According to r²SCAN+rVV10, a shorted capacitor of tetragonal (P4mm) PbZr0.5Ti0.5O3 (001) between Cr(001) electrodes (16 cation planes thick, ending in (Zr,Ti)O2 below and PbO above, ordered alloy, bcc Cr strained to fit the film, abrupt single-domain model, polarized toward the top interface, at the interface that the polarization points toward) (remark: not checked against measurements) has a number of contacts per unit area between film O and electrode Cr atoms of 6.3 per nm², a minimum d(O–Cr) across the interface (film O, electrode Cr) of 1.97 angstrom, a mean interfacial bond length between film O and electrode Cr of 2.06 angstrom, a number of contacts per unit area between film Pb and electrode Cr atoms of 18.9 per nm², a minimum d(Pb–Cr) across the interface (film Pb, electrode Cr) of 2.57 angstrom and a mean interfacial bond length between film Pb and electrode Cr of 3.01 angstrom.